DFT results

r²SCAN gives HfTaCoSi2 [I-4m2, #119] a formation energy per atom of -0.39 eV atom⁻¹. TM gives ordered Hf0.75Ti0.25P [P-3m1, #164] (remark: doubtful: it includes the strain energy of another functional's geometry) a formation energy per atom of -1.32 eV atom⁻¹. r2SCAN+rVV10 predicts that HfWSe4 [P-3m1] has a bulk modulus of 39 GPa. PBEsol predicts that a two-dimensional structure of ordered GeSe0.5Te0.5 (+1.5% uniaxial strain along the shortest lattice vector) has a reciprocal of the direction-averaged inverse hole effective mass of 0.139 m0, a strain energy of 1.165 meV/atom and a 2D uniaxial stress σ (positive in tension) of 0.599 N/m. HSE06 gives Cu4PtAl5 [P4/mmm, #123] a bulk modulus of 127 GPa. PBEsol gives Co7Pd [P-6m2, #187] (biaxially strained by +1% in the (10-10) plane, cell otherwise fixed) a net magnetization of 1.48 μ_B/atom. r2SCAN+rVV10 predicts that Cs2SnClBr5 [I4mm, #107] has a calculated VBM–CBM gap of 1.75 eV. HSE06 predicts that Sn2GeSeTe2 [P3m1, #156] (biaxial ε∥ = -2%, (0001) plane) has a mean atomic volume of 28.8 Å³ per atom. rev-vdW-DF2 predicts that Ta4IrCu3 [Pmmm, #47] has a near-Fermi-level density of states (DOS, window half-width ≈ 0.2 eV) of 0.756 states/eV per atom. r²SCAN gives Pd3Pt3NiSn [Amm2, #38] a near-Fermi-level density of states (DOS, window half-width ≈ 0.2 eV) of 1.188 states/eV per atom. r2SCAN+D3(BJ) gives CH5NSe2 [Pc, #7] (at a pressure of 4 GPa) a mean atomic volume of 11.7 Å³ per atom. r2SCANh predicts that Na2PtC6N6 [P-31m, #162] (biaxially strained by +1.5% in the (0001) plane, cell otherwise fixed) has a calculated VBM–CBM gap of 6.86 eV.